the reaction Ir(CH2CHCH2)3(g) → Ir(s) + 3 CH2CCH2(g) + 3/2 H2(g) / ωB97M-V with measured sublimation enthalpies (remark: this method missed its lab check) / reaction enthalpy ΔH at T = 298 K: 3.21 eV
amorphous In₂O₃, O atom (bonded to 4 In; 3.31 Å from the defect) at interstitial H (charge -1; as a hydroxyl; nearest metals In at 2.3 Å, In at 2.6 Å, In at 2.7 Å, In at 2.8 Å and In at 3.0 Å) / DFT-r2SCAN (remark: not checked against measurements; a learned potential made the glass; it may ionize in a larger cell; metals trap two of the electrons, and in HSE06 such forms are almost never as stable as charge +1; includes a lasting rearrangement of the glass; without the cell's charged background, about 0.2 eV higher per unit of positive charge; with the core hole its sign may differ) / O 1s binding energy shift without final-state effects, relative to the O average in the defect-free film: 0.27 eV / O 1s binding energy shift in the initial-state approximation, relative to the same atom without the defect: 0.12 eV
the Σ43 (335)[1-10] symmetric tilt grain boundary in rock-salt ZrN / DFT-PBEsol (remark: not checked against measurements) / grain boundary energy per unit area: 2.496 J/m2
the gas-phase ligand exchange GeH4 + SiH3N(CH3)2 → GeH3N(CH3)2 + SiH4 / transition-state theory with Eckart tunneling on PW6B95-D3(BJ)//ωB97X-D3(BJ) (remark: not checked against measurements) / log10 of the high-pressure-limit rate constant (cm³ molecule⁻¹ s⁻¹) at 100 °C: -33.8 / log10 of the high-pressure-limit rate constant (cm³ molecule⁻¹ s⁻¹) at 200 °C: -29.6 / log10 of the high-pressure-limit rate constant (cm³ molecule⁻¹ s⁻¹) at 300 °C: -26.8 / log10 of the high-pressure-limit rate constant (cm³ molecule⁻¹ s⁻¹) at 400 °C: -24.8
Si, C_Si-Zn_Si associate, defect charge -2, point group C3v / DFT-r2SCAN / average C–Si bond length (3 bonds of the defect C, 64-site supercell, single k-point): 1.946 Å / total spin moment m_spin: 0 Bohr magnetons
HfCl4 adsorbed on bare Ru(10-10), coverage 1.09 per nm², intact / rev-vdW-DF2 (remark: the same calculation in r2SCAN+rVV10 missed its lab check) / adsorbate binding energy E_b (more negative = stronger binding): -3.96 eV
bare Cu(111) vs. a-TiO₂ (4.1 OH/nm²), initial uptake of tetrakis(tert-butoxo)hafnium with no inhibitor, at 10 Pa precursor / transition-state theory on r²SCAN+rVV10 (no better than guessing on published processes) (remark: this method missed its lab check on sticking probabilities; first steps on ideal surfaces, not a film's selectivity; one patch of a glass that a learned potential made; the limits are for a further step that takes 1 s or no time; this approach missed its lab check on selectivity; uptake on TiO2 may be too high) / lower estimate of log10 of the relative uptake rate, Cu(111) vs. TiO₂, at T = 350 °C: -3.9 / upper limit of log10 of the uptake rate on Cu(111) over that on TiO₂ at 350 °C: -0.2
the reaction Mo(CH2CHCH2)* + H* → Mo* + CH3CHCH2* on Mo(111) / harmonic transition-state theory on optB88-vdW//rev-vdW-DF2 (remark: the same calculation in rev-vdW-DF2 missed its lab check on barriers; the saddle is only one stage's, and another may be higher; DFT didn't follow the whole path; the saddle is mainly another motion than the bond's breaking) / common logarithm of the rate constant of the forward reaction in s⁻¹ per site, at 200 °C and unit coverages: 0.0 / common logarithm of the rate constant of the forward reaction in s⁻¹ per site, at 300 °C and unit coverages: 2.4 / common logarithm of the rate constant of the forward reaction in s⁻¹ per site, at 400 °C and unit coverages: 4.1 / log₁₀(k_−1/s⁻¹), reverse step, per site with θ = 1 for each reacting adsorbate, T = 300 °C: 7.8
an isolated pair of neutral Zr and Tc atoms, lowest electronic state found, classical scattering by the repulsive part of the potential, by centre-of-mass energy / scalar-relativistic MP2 (remark: not checked against measurements; less sure, as one determinant describes the pair poorly; far from CCSD(T), as second order isn't enough) / diffusion cross section at 100 eV: 4.35 Å² / diffusion cross section at 300 eV: 2.97 Å² / diffusion cross section at 1000 eV: 1.73 Å² / diffusion cross section at 3000 eV: 0.904 Å²
a-In-Ga-O (cation ratio In:Ga = 3:1), O atom (of a hydroxyl; neighbours In at 2.08 Å (which has 6 O), In at 2.17 Å (6 O), In at 2.18 Å (6 O); H at 1.058 Å; 1.06 Å from the defect) at interstitial H (charge -1; as a hydroxyl; nearest metals Ga at 2.5 Å, Ga at 2.5 Å, In at 2.5 Å, In at 2.6 Å and In at 2.7 Å) / DFT-r2SCAN (remark: not checked against measurements; a learned potential made the glass; metals trap two of the electrons, and in HSE06 such forms are almost never as stable as charge +1; without the cell's charged background, about 0.2 eV higher per unit of positive charge; with the core hole its sign may differ) / O 1s binding energy shift without final-state effects, relative to the O average in the defect-free film: 0.35 eV / O 1s binding energy shift in the initial-state approximation, relative to the same atom without the defect: 0.36 eV
electron-impact cracking of GaH(OH) gas to Ga(OH)⁺ + H + 2e⁻ / r²SCAN-D4//ωB97X-D3(BJ) (remark: not checked against measurements) / 0 K thermochemical limit for the reaction: 10.70 eV
the gas-phase dissociation GeMeBr3⁺ → GeBr3 + CH3⁺ / ωB97M-V//ωB97X-D3(BJ) (remark: not checked against measurements) / E_diss at 0 K: 3.00 eV
amorphous InGaZnO₄, In atom (bonded to 6 O; 3.44 Å from the defect) at an O vacancy holding one H (charge -1; as H on metal; the missing O was bonded to 2 Ga and 1 Zn; nearest metals Ga at 1.6 Å, Zn at 1.6 Å, Ga at 1.9 Å, Zn at 3.6 Å and Ga at 3.8 Å) / HSE06 on r²SCAN geometries (remark: such values missed their lab check, which had only other elements; a learned potential made the glass; metals trap two of the electrons, and in HSE06 such forms are almost never as stable as charge +1; includes a lasting rearrangement of the glass; the sign means little, as η is near 1) / nuclear quadrupole interaction constant C_Q(¹¹⁵In): -236 MHz
AlN, Si_N, total magnetic moment 1 μB for q = 0 and 0 μB for q = -1 / DD-r²SCAN (remark: such values missed their lab check) / vertical photoluminescence energy for electron capture at charge 0: 2.44 eV / vertical optical transition energy for electron ionization at q = -1: 3.89 eV / E_em for hole capture at q = -1 (vertical, if radiative): 2.76 eV / vertical optical transition energy for hole ionization at q = 0: 4.21 eV
SiHCl_ad → SiH_ad + Cl_ad on TiSi₂(021) (C49 phase, Si termination, axes b > c > a) / optB88-vdW//rev-vdW-DF2 (remark: not checked against measurements) / Δ_rE for separately adsorbed species: -0.56 eV
perovskite SrTiO3 with 3 Ba for Sr in 4 formula units, lowest arrangement found, (001) film at -3% biaxial strain, space group P4mm / r²SCAN+rVV10 (remark: not checked against measurements; for one orientation of the dopants) / average Ba–ligand bond length: 2.795 Å / shortest nearest-neighbour bond length at Ba sites: 2.733 Å / effective co-ordination number of barium: 11.6 / maximum displacement of barium atoms from their ideal sites: 0.15 Å / average Sr–ligand bond length: 2.752 Å / shortest nearest-neighbour bond length at Sr sites: 2.665 Å
gas-phase reaction MoCp(CO)2(NO) → Mo(CO)2(NO) + Cp / CCSD(T)//PBE0-D3(BJ) (remark: not checked against measurements; a large T1 diagnostic; the program warned about an electronic state) / bond dissociation energy at 298 K (as an enthalpy): 539.3 kJ/mol
a-In-Zn-O (cation ratio In:Zn = 1:1), In atom (with a share of the trapped electrons; neighbours O at 2.12, 2.15, 2.20 and 2.33 Å; nearest metal In at 2.95 Å; 5.94 Å from the defect) at interstitial H (charge -1; as a hydroxyl; nearest metals Zn at 2.2 Å, Zn at 2.4 Å, In at 2.6 Å, In at 2.6 Å and In at 2.7 Å) / DFT-r2SCAN (remark: not checked against measurements; a learned potential made the glass; metals trap two of the electrons, and in HSE06 such forms are almost never as stable as charge +1; includes a lasting rearrangement of the glass; without the cell's charged background, about 0.2 eV higher per unit of positive charge; with the core hole its sign may differ) / In 1s binding energy shift without final-state effects, relative to the In average in the defect-free film: 0.47 eV / In 1s binding energy shift in the initial-state approximation, relative to the same atom without the defect: 0.49 eV
a-In-Ga-O (cation ratio In:Ga = 2:1), O atom (bonded to 2 In and 2 Ga; 3.44 Å from the defect) at an O vacancy holding one H (charge -1; as H on metal; the missing O was bonded to 2 In and 1 Ga; nearest metals In at 1.4 Å, In at 1.9 Å, Ga at 2.2 Å, In at 3.4 Å and In at 3.4 Å) / LAK on r²SCAN geometries (remark: such values missed their lab check; a learned potential made the glass; metals trap two of the electrons, and in HSE06 such forms are almost never as stable as charge +1) / ¹⁷O quadrupolar coupling constant C_Q: 1.49 MHz
free-standing wurtzite (P6_3mc) GaN(101̄0) slab with 6 cation layers, 2×1 in-plane cell, uptake of 3 H₂O per face per 33 Å² / r²SCAN on r²SCAN+rVV10 geometries (remark: the same calculation in r2SCAN+rVV10 missed its lab check) / surface formation energy (mean of both faces, relative to the crystal and free H2O at 0 K): -0.93 J/m2 / adsorption energy per H₂O relative to the bare film (negative if favorable): -1.931 eV
clean anatase TiO₂(101) surface, ordered monolayer of the carboxylic acid C5H10O2 (R-COOH → RCOO* + H*, R = butyl, H* on a surface anion), grafting density 2.58 molecules/nm², 1 per simulation cell / r²SCAN+rVV10 on rev-vdW-DF2 geometries (remark: this kind of calculation missed its lab check; such changes were mostly too negative) / ΔΦ (vacuum level shift, no band bending): -1.30 eV
In-Ga-Zn oxide (amorphous, 1:1:2 metal atomic ratio), O atom (bonded to 1 In and 2 Zn; 2.93 Å from the defect) at an O vacancy (charge +2; the missing O was bonded to 2 In and 2 Zn; nearest metals Zn at 2.1 Å, In at 2.1 Å, In at 2.5 Å, Zn at 2.7 Å and Zn at 3.3 Å) / DFT-r2SCAN (remark: such values missed their lab check; a learned potential made the glass) / ¹⁷O quadrupolar coupling constant C_Q: 4.84 MHz / asymmetry parameter of the nuclear quadrupole interaction: 0.27
In_4 on α-cristobalite SiO₂(101) with 4.9 F/nm², best structure from the search, no reaction with the substrate / r²SCAN+rVV10 (remark: this method missed its lab check; rests on an intact structure that is metastable against reacting with the surface) / detachment energy of one atom to an isolated adatom: 1.75 eV
TiTaN₂ (I4₁/amd), Co hopping between interstitial positions, chemically ordered alloy / optB86b-vdW on r²SCAN geometries (remark: not checked against measurements) / E_m along [010]: 0.74 eV / migration barrier in all three dimensions: 0.79 eV / transition-state solution energy of Co, highest saddle, vs. elemental bulk Co: 6.20 eV
amorphous Si3N4 with 4.3 NH2 and 4.3 NH per nm², band of the Si-N stretch of NH bonded to two Si (mixed with the rock of NH2 bonded to Si; bend of NH bonded to two Si; one mode per cell), 1.2 nm² cell / rev-vdW-DF2 (remark: one small patch, and a learned potential made the glass) / bond length averaged over the stretching bonds: 1.720 Å
amorphous silicon nitride with 20 at.% incorporated H (SiN:H, simulated as Si₄₄N₆₂H₂₆), one Xe atom, at the migration bottleneck of one model cell, inside a ring containing 8 Si and 8 N, centre 1.27 Å from the nearest atom of the guest-free glass, minimum guest–host distance 2.46 Å (Xe–H) / PBE0-D3(BJ) on r²SCAN+rVV10 geometries (remark: not checked against measurements; the glass is a bond-switching model) / activation energy for permeation, from the gas phase to the top of the easiest path through the glass: 4.73 eV / overall diffusion barrier along the optimal minimum-energy path (MEP) through the glass, referenced to the lowest-energy site: 4.01 eV
polar orthorhombic (Pca21) Hf0.5Zr0.5O2 with Se on 3.12% of the anion sites, fully relaxed, single Hf₁₆Zr₁₆O₆₂Se₂ SQS / r²SCAN+rVV10 (remark: not checked against measurements) / direction-averaged optical permittivity: 5.21
a-Al₂O₃, reaction Al-O + HF → Al-F + H-O of one molecule with one Al-O bond, product, from one representative scissile bond (1.79 Å) with the attacked Al centre bound to 4 O and the leaving-group O bound to 3 Al at 125° and 134° to the scissile bond / r²SCAN+rVV10 (remark: a learned potential made the glass; other bonds change too; the molecule falls apart with no barrier; the attacked bond doesn't fully break) / net charge on the attacked Al by Bader partitioning: 2.51 e / Bader charge of the leaving oxygen: -1.55 e / q_Bader(F of the molecule): -0.90 e / net atomic charge of the transferred H from Bader analysis: 0.66 e
clean Co(0001) surface, Si atom (in H5NSi3; bonded to H and N, and to 3 Co of the surface) of reacted trisilylamine (split into H8NSi3 (on Co) and H (on Co)), adsorption density 1.19 nm⁻² / r²SCAN ΔSCF on r²SCAN+rVV10 geometries (remark: its lab check passed, but had no case like this; other products may be lower) / binding energy E_b of the silicon 2p3/2 level with respect to the Fermi energy after calibration to one experimental line: 100.40 eV
MgAl2O4 spinel (Fd-3m), Cu on Al's site / DFT-HSE06 / nearest-neighbour Cu–O distance, charge state -2: 2.16 Å / off-center distance of the Cu dopant, charge state -2: 0.07 Å
bare W(110), reaction HfCp2Me2 → C12H15Hf* + H* (by C-H scission; HfCp2Me2 = bis(cyclopentadienyl)dimethylhafnium), 1.13 nm² cell / RPBE//r²SCAN+rVV10 (remark: r2SCAN+rVV10 missed its lab check on barriers; a higher saddle may lie on the way; a lower path may exist) / energy of the transition state with respect to the separated reactants: 0.55 eV
zinc-blende GeSi, Ru_Si, ordered crystal model, 1E20/cm3 uncharged defects, 300 K, relaxation-time approx. / PBEsol (partly with r²SCAN force constants) + T-matrix and Boltzmann transport (remark: the same calculation in r2SCAN missed its lab check; from a small supercell, whose images affect the defect strongly; the real, disordered material conducts heat much less well) / frequency at which the cumulative κ_L reaches 50% of its total: 1.3 THz / mean free path below which phonons carry 50% of the heat: 720 nm